Calculations on La4SbO3SeF [No. 3] with r²SCAN yield a magnetic moment per atom of 0.0 μB/atom.